First-principles data

crystal; space group; system; functional; remark; result
Ca₁₀FSi₆ (001); I4̄2m; top layer half a layer of Si₂F, then 2 Ca; r2SCAN meta-GGA; -; "change in distance of the outermost Si atoms from the slab midplane on relaxation -0.61 Å; change in distance of the outermost F atoms from the slab midplane on relaxation -0.61 Å"
As₃SbSe₆; P2₁/m; point defect V_Sb; r2SCAN+rVV10 with HSE06 band edges; -; "trap level Et − Ev (+1/−3) 0.27 eV; trap depth Ec − Et (+1/−3) 0.67 eV"
zinc-blende GeSi; F-43m; Si vacancy, in the growth that favours it most; r2SCAN with HSE06 band edges; -; defect formation enthalpy with the Fermi energy at midgap 2.93 eV
HfO2; Pca21; Ta on Hf's site next to Y on Hf's site; HSE06 hybrid DFT; -; "binding energy of the complex (Fermi level in the middle of the gap, positive means attraction) 0.28 eV; binding energy of the complex (neutral pair from neutral constituents, positive means attraction) 4.35 eV"
BaGaNdO₄; P2₁2₁2₁; substitutional vanadium impurity at the gallium site; r2SCAN with HSE06 band edges; -; 300 K emission peak width (FWHM) for capture of a VBM hole by the +1 charge state 0.68 eV
C₁₈La₁₁Mn₃ (0001); R3̄; top layer La, then La₉Mn₃C₁₈; r2SCAN meta-GGA; -; surface energy 1.10 J/m²
Cu₂O₁₄Sr₉Zn₄; C2/m; point defect Fe_Zn, site 4i at 0.39 0 0.8; r2SCAN with HSE06 band edges; -; 300 K emission peak width (FWHM) for capture of a VBM hole by the 0 charge state 0.62 eV
matlockite-type SrClF; P4/nmm; F vacancy; DD-RSH-CAM; -; "trap level Et − Ev (+1/0) 6.72 eV; trap depth Ec − Et (+1/0) 2.69 eV; trap level Et − Ev (0/−1) 8.25 eV; trap depth Ec − Et (0/−1) 1.16 eV"
KAsOF4; P21/c; (11-1) surface, ending in F (out of 3 F) over 2 F (out of 3 F) and O; r2SCAN meta-GGA; -; change in distance of the outermost F atoms from the slab midplane on relaxation -0.05 Å
ordered In₁.₇₅Ga₀.₂₅O₃; C2/c; point defect V_O, site 8f at 0.13 0.37 0.04, in the growth that favours it most; r2SCAN with HSE06 band edges; further charges may be stable; "formation energy E_f of the defect with charge +2 for a Fermi level at the top of the valence band -4.17 eV; formation energy E_f of the defect with charge +1 for a Fermi level at the top of the valence band -1.60 eV; formation energy E_f of the defect with charge 0 for a Fermi level at the top of the valence band 1.03 eV"
orthorhombic copper cadmium germanium selenide; -; point defect N_Se, site 2a at 0 0.7 0.36, in the growth that favours it most; r2SCAN with HSE06 band edges; -; defect formation enthalpy with the Fermi energy at midgap 2.68 eV
zincblende aluminium arsenide; F4̄3m; (V_As–O_As) defect complex; HSE06 hybrid DFT; "the host may rearrange around O_As–v_As(+2); O_As–v_As can rearrange into a lower defect; shallow levels aren't counted"; maximum stable defect charge q 2 e
LiNb3O8; Cmcm; Ni on Li's site, in the growth that favours it most; r2SCAN with HSE06 band edges; further charges may be stable; "formation energy E_f of the defect with charge +3 for a Fermi level at the top of the valence band -4.34 eV; formation energy E_f of the defect with charge +2 for a Fermi level at the top of the valence band -3.68 eV; formation energy E_f of the defect with charge +1 for a Fermi level at the top of the valence band -2.42 eV; formation energy E_f of the defect with charge 0 for a Fermi level at the top of the valence band 0.90 eV; formation energy E_f of the defect with charge -1 for a Fermi level at the top of the valence band 5.74 eV"
CuPdSr₂; R3m; -; r2SCAN+rVV10; -; calculated energy gap 0.00 eV
CdPSbSn; Cc; point defect V_Cd, in the growth that favours it most; r2SCAN+rVV10 with HSE06 band edges; further charges may be stable; defect formation enthalpy with the Fermi energy at midgap 1.70 eV
TeSe2; R-3m; (0001) surface, ending in Se over Te, from the bulk band edges; r2SCAN+rVV10; -; VBM depth below vacuum 5.43 eV
low quartz (silicon(IV) oxide); -; (Fᵢ–As_Si) defect complex; HSE06 hybrid DFT; "the host may rearrange around As_Si–F_i(-2); F_i can rearrange into a lower defect"; binding energy of the complex (Fermi level at the conduction band minimum, positive means attraction) -0.47 eV
BF₂KO; P2₁/c; point defect Hᵢ; r2SCAN with HSE06 band edges; -; "trap level Et − Ev (+1/−1) 4.69 eV; trap depth Ec − Et (+1/−1) 3.42 eV"
InGaZnO4; P2/m; Hf on In's site next to Zn on Ga's site, an ordered alloy; r2SCAN meta-GGA; -; "binding energy of the complex ((Hf_In–Zn_Ga)• from Hf_In• + Zn_Ga×, positive means attraction) 0.06 eV; binding energy of the complex ((Hf_In–Zn_Ga)× from Hf_In• + Zn_Ga′, positive means attraction) 0.35 eV"
anorpiment (arsenious sulfide); P1̄; point defect Se_As, site 2i at 0.06 0.14 0.33, in the growth that favours it most; r2SCAN+rVV10 with HSE06 band edges; -; defect formation enthalpy with the Fermi energy at midgap 1.23 eV
CsNiBr₃ (caesium nickel bromide); P6₃/mmc; (112̄0) slab, top layer Br, then CsNiBr, from the bulk band edges; r2SCAN+U+rVV10; -; VBM depth below vacuum 6.70 eV
BiO₂W; R3̄m; point defect V_O×, O-rich; r2SCAN+U; -; "E_f (unrelaxed) 4.79 eV; Δμ_tot 0.3 Bohr magnetons"
In4As3Se; I-42m; dilute Al solute; r2SCAN+rVV10; it replaces Se; "enthalpy of solution at saturation -0.40 eV; ΔV -18.6 Å³ per solute atom"
As₂GeTe₄; R3̄m; point defect V_Te, site 6c at 0 0 0.13, in the growth that favours it most; r2SCAN+rVV10 with HSE06 band edges; further charges may be stable; "formation energy E_f of the defect with charge +2 for a Fermi level at the top of the valence band 0.96 eV; formation energy E_f of the defect with charge +1 for a Fermi level at the top of the valence band 1.30 eV; formation energy E_f of the defect with charge 0 for a Fermi level at the top of the valence band 1.51 eV"